Computed values

Calculations on ScYIr$_{4}$ (F-43m) with r²SCAN+SOC yield an energy of formation of -0.9 eV/atom.